Computed values

formula & system & theory & remark & result \\
\hline
TiAl(101) in contact with orthorhombic perovskite-type LaScO$_3$(100) & - & r2SCAN+rVV10 with HSE06 band edges & - & Schottky barrier to the conduction band 1.43 eV \\
CoIn3 on c-BN(001) & - & r2SCAN with HSE06 band edges & this method failed its lab check & Schottky barrier to the conduction band 2.68 eV; Schottky barrier to the valence band 3.10 eV \\
Im$\bar{3}$m Fe(100) contact to Pca2$_1$ CoAsS(010) & - & r2SCAN+rVV10 with HSE06 band edges & this method failed a lab check: a barrier's change between two metals on one substrate & Schottky barrier to the conduction band 0.68 eV; Schottky barrier to the valence band 1.10 eV \\
Ti$_2$AlN contact on CdSe(10$\bar{1}$0) & - & r2SCAN with HSE06 band edges & this method failed a lab check: a barrier's change between two contacts on one III–V crystal; this method failed a lab check: a barrier's change between two nitrides or other such compounds on Si or Ge & Schottky barrier to the conduction band -0.13 eV; Schottky barrier to the valence band 1.54 eV \\
ML MoTe$_2$–a-Ca$_{0.6}$Hf$_{0.4}$O$_{1.4}$ interface & - & r2SCAN with hybrid band edges & a learned potential made the glass; this method failed its lab check & conduction-band edge of Ca$_{0.6}$Hf$_{0.4}$O$_{1.4}$ above that of MoTe$_2$ 2.956 eV; valence-band edge of MoTe$_2$ above that of Ca$_{0.6}$Hf$_{0.4}$O$_{1.4}$ 1.628 eV \\
Os(0001) on WO3(010) (monoclinic tungsten trioxide structure) & - & r2SCAN+rVV10 with HSE06 band edges & - & Schottky barrier to the conduction band 0.07 eV \\
I4/mcm CuAl2(110) on Pmc21 ScAlN2(010) [wurtzite (10-10)] & - & r2SCAN+rVV10 with HSE06 band edges & this method failed a lab check: a barrier's change between two metals on one substrate & Schottky barrier to the conduction band 1.46 eV; Schottky barrier to the valence band 2.75 eV \\
ZrB$_2$ contact on BP(001) & - & r2SCAN with HSE06 band edges & this method failed a lab check: a barrier's change between two contacts on one III–V crystal; this method failed a lab check: a barrier's change between two nitrides or other such compounds on Si or Ge & Schottky barrier to the conduction band 1.03 eV; Schottky barrier to the valence band 0.92 eV \\
ScRh on AlGaN2(10-10) & - & r2SCAN with HSE06 band edges & this method failed its lab check & Schottky barrier to the conduction band 1.36 eV; Schottky barrier to the valence band 2.82 eV \\
I4/mmm TiAl$_3$(001) contact to P$\bar{1}$ CaGe$_2$O$_5$(010) & - & r2SCAN+rVV10 with HSE06 band edges & this method failed a lab check: a barrier's change between two metals on one substrate & Schottky barrier to the conduction band 0.20 eV; Schottky barrier to the valence band 4.47 eV \\
InAs–a-Al$_{0.6}$Sr$_{0.4}$O$_{1.3}$ interface & - & r2SCAN with hybrid band edges & a learned potential made the glass; this method failed its lab check & conduction-band edge of Al$_{0.6}$Sr$_{0.4}$O$_{1.3}$ above that of InAs 3.319 eV; valence-band edge of InAs above that of Al$_{0.6}$Sr$_{0.4}$O$_{1.3}$ 2.602 eV \\
O as an interstitial at the interface of TiN(001) on Si(001) & 1.35×10¹⁴ per cm² & hybrid DFT (HSE06) & an idealized interface; the same calculation in r2SCAN failed its lab check & n-type Schottky barrier height 0.67 eV; valence-band Schottky barrier 0.48 eV \\
Os(0001) in contact with ilmenite-type MgTiO$_3$(10$\bar{1}$4) & - & r2SCAN+rVV10 with HSE06 band edges & - & Schottky barrier to the conduction band 1.38 eV \\
I41md TaP(101) on R-3m CuGaO2(11-20) & - & r2SCAN+rVV10 with HSE06 band edges & this method failed a lab check: a barrier's change between two metals on one substrate & Schottky barrier to the conduction band 0.59 eV; Schottky barrier to the valence band 1.85 eV \\
YC$_2$ contact on AlGaN$_2$(000$\bar{1}$) & - & r2SCAN with HSE06 band edges & this method failed its lab check & Schottky barrier to the conduction band 2.09 eV; Schottky barrier to the valence band 2.10 eV \\
CoSi$_2$ contact on Si(110), with F segregation & - & r2SCAN with HSE06 band edges & this method failed its lab check & Schottky barrier to the conduction band 0.43 eV; Schottky barrier to the valence band 0.69 eV \\